Computed values

| Crystal | Space group | System | Functional | Remark | Electron band mass [mₑ] |
|---|---|---|---|---|---|
| orthorhombic ZrSi3O8 | Fmm2, #42 | - | GGA-PBEsol | - | 0.74 |
| Mo2SeS3 | - | 2D slab, +0.8% biaxial strain in its plane | PW91 | - | 0.46 |
| tetragonal Ba2ZrTiO6 | P4/mmm, #123 | +2% uniaxial strain along [001] | r2SCAN+rVV10 | doubtful | 0.73 |
| orthorhombic GeSiO4 | Cmmm, #65 | - | revPBE+D3(BJ) | - | 0.35 |
| wurtzite magnesium telluride | P6_3mc, #186 | +0.75% biaxial strain in the (0001) plane | GGA-PBE | - | 0.17 |
| tetragonal BaPbTi2O6 | I4mm, #107 | - | DFT-LDA | doubtful | 0.66 |
| Na2CoSnO4 | C2/m | +1% biaxial strain in the (001) plane | r2SCAN+rVV10 | - | 0.47 |
| tetragonal Mg2ScNbO6 | P4/mmm, #123 | - | r²SCAN | - | 0.34 |
| YAlInN3 | P3m1 | - | r2SCAN+rVV10 | - | 0.47 |
| NaReO4 | I41/a | +3.6% biaxial strain in the (001) plane | r2SCAN+rVV10 | - | 4.14 |
| orthorhombic Hf3N2O3 | Cmcm, #63 | at 4 GPa | rSCAN | doubtful: the result may have an error that comes from the set-up or the analysis | 1.25 |
| α-cesium lead iodide | Pm-3m, #221 | - | SCAN | - | 0.17 |